Simulation summary

| Formula | Space group | Method | Result |
|---|---|---|---|
| rhombohedral Rb$_{2}$LiRh$_{3}$F$_{12}$ | R$\bar{3}$m | DFT-r2SCAN | mean Bader charge (Rb) 0.94 e; mean Bader charge (Li) 0.92 e; mean Bader charge (Rh) 1.68 e; mean Bader charge (F) -0.65 e |
| orthorhombic YSc$_{3}$Pt$_{2}$ | Pmc2$_{1}$ | DFT-r2SCAN | mean Bader charge (Y) 1.56 e; mean Bader charge (Sc) 1.48 e; mean Bader charge (Pt) -3.01 e |
| Pu3PbH | Pm-3m | DFT-r2SCAN | mean Bader charge (Pu) 0.73 e; mean Bader charge (Pb) -1.51 e; mean Bader charge (H) -0.68 e |
| rhombohedral Ca$_{2}$Pd$_{3}$Bi | R$\bar{3}$m | DFT-r2SCAN | mean Bader charge (Ca) 1.37 e; mean Bader charge (Pd) -0.80 e; mean Bader charge (Bi) -0.33 e |
| tetragonal LiTlO$_{2}$ | I4$_{1}$/amd | DFT-r2SCAN | mean Bader charge (Li) 0.91 e; mean Bader charge (Tl) 1.55 e; mean Bader charge (O) -1.23 e |
| tetragonal YSc$_{2}$AuO | P4/mmm | DFT-r2SCAN | mean Bader charge (Y) 1.62 e; mean Bader charge (Sc) 1.45 e; mean Bader charge (Au) -2.94 e; mean Bader charge (O) -1.59 e |
| orthorhombic CsGdSiS$_{4}$ | P2$_{1}$2$_{1}$2$_{1}$ | r2SCAN+rVV10 | mean Bader charge (Cs) 0.84 e; mean Bader charge (Gd) 1.96 e; mean Bader charge (Si) 2.71 e; mean Bader charge (S) -1.38 e |
| monoclinic Hf$_{2}$ZrNiPd$_{3}$As$_{4}$ | Pm | DFT-r2SCAN | mean Bader charge (Hf) 1.74 e; mean Bader charge (Zr) 1.63 e; mean Bader charge (Ni) -0.09 e; mean Bader charge (Pd) -0.52 e; mean Bader charge (As) -0.87 e |
| Yb2MgSe4 | Fd-3m | r2SCAN+rVV10 | mean Bader charge (Yb) 1.78 e; mean Bader charge (Mg) 1.66 e; mean Bader charge (Se) -1.30 e |
| alpha-Li$_{2}$O | - | DFT-r2SCAN | mean Bader charge (Li) 0.87 e; mean Bader charge (O) -1.73 e |
| hexagonal Na$_{2}$MgSn | P6$_{3}$/mmc | DFT-r2SCAN | mean Bader charge (Na) 0.77 e; mean Bader charge (Mg) 1.30 e; mean Bader charge (Sn) -2.85 e |
| monoclinic Cs$_{2}$Pr$_{2}$ZrSe$_{6}$ | C2/m | r2SCAN+rVV10 | mean Bader charge (Cs) 0.80 e; mean Bader charge (Pr) 1.88 e; mean Bader charge (Zr) 2.10 e; mean Bader charge (Se) -1.24 e |
| tetragonal WPd$_{6}$Ag | P4/mmm | DFT-r2SCAN | mean Bader charge (W) 1.21 e; mean Bader charge (Pd) -0.22 e; mean Bader charge (Ag) 0.08 e |
| monoclinic Ba$_{4}$Ag$_{2}$O | P2$_{1}$/m | DFT-r2SCAN | mean Bader charge (Ba) 1.12 e; mean Bader charge (Ag) -1.50 e; mean Bader charge (O) -1.47 e |
| K6V3Cl14 | P3 | r2SCAN+U+rVV10 | mean Bader charge (K) 0.86 e; mean Bader charge (V) 1.64 e; mean Bader charge (Cl) -0.72 e |
| BiP4O12 | C2/c | DFT-r2SCAN | mean Bader charge (Bi) 2.42 e; mean Bader charge (P) 3.88 e; mean Bader charge (O) -1.49 e |
| orthorhombic ZrRhIn$_{2}$ | Cmcm | DFT-r2SCAN | mean Bader charge (Zr) 1.47 e; mean Bader charge (Rh) -1.36 e; mean Bader charge (In) -0.06 e |
| rhombohedral Fe$_{3}$O$_{2}$(O$_{2}$)$_{3}$ | R$\bar{3}$m | r2SCAN+U | mean Bader charge (Fe) 1.90 e; mean Bader charge (O) -0.71 e |
| monoclinic Ag2 Te4 Tl2 U1 | #12 | r2SCAN+rVV10 | mean Bader charge (Tl) 0.50 e; mean Bader charge (Ag) 0.08 e; mean Bader charge (U) 1.75 e; mean Bader charge (Te) -0.73 e |
| tetragonal Nd1 Rh2 Si2 | #139 | DFT-r2SCAN | mean Bader charge (Nd) 1.60 e; mean Bader charge (Rh) -0.99 e; mean Bader charge (Si) 0.19 e |
| monoclinic ordered MgI$_{1.5}$Br$_{0.5}$ | C2/m | r2SCAN+rVV10 | mean Bader charge (Mg) 1.69 e; mean Bader charge (I) -0.83 e; mean Bader charge (Br) -0.88 e |
| orthorhombic In$_{3}$AsS$_{2}$ | Immm | DFT-r2SCAN | mean Bader charge (In) 0.98 e; mean Bader charge (As) -0.82 e; mean Bader charge (S) -1.06 e |
| monoclinic AlP$_{2}$O$_{6}$F | C2/c | DFT-r2SCAN | mean Bader charge (Al) 2.65 e; mean Bader charge (P) 3.92 e; mean Bader charge (O) -1.60 e; mean Bader charge (F) -0.90 e |
| Sc6CrRu5 | Cmmm | DFT-r2SCAN | mean Bader charge (Sc) 1.46 e; mean Bader charge (Cr) -0.27 e; mean Bader charge (Ru) -1.70 e |